Li₂CaGeO₄(100) slab [I4̄2m, No. 121], 7.7 Å thin film
functional: HSE06@PBE
valence band maximum below the vacuum level: 8.40 eV

ordered Mg₃PSb₀.₅As₀.₅ [C2/m, No. 12]
functional: r2SCAN
D(E) averaged from about 0.4 eV below to about 0.4 eV above EF: 0.068 states/eV per atom

Lu2FeNi3B4C2 [C222]
functional: PET-OMat-S (machine-learned potential)
V/N: 10.6 Å³/atom

IrPd(112̄0) slab [R3̄m, No. 166], 6.8 Å thin film
functional: PET-OMat-S (machine-learned potential)
surface energy per unit area: 2.07 J/m^2

InAlP2, (11-20) film, about 8 Å thick ({110} on the underlying cubic axes), with As for the outermost P
functional: HSE03
valence band maximum below the vacuum level: 5.71 eV

CaMoO4 [I41/a], (001) surface, 11.1 Å film
functional: HSE06
electron affinity (EA): 3.63 eV

InGa3AlP5 [R3m], (11-20) surface, 5.9 Å film
functional: r2SCAN
surface energy per unit area: 0.91 J/m^2

Ba₂SrHg₃ [P3̄m1, No. 164]
functional: PBEsol
remark: doubtful
mass per unit volume: 8.116 g cm⁻³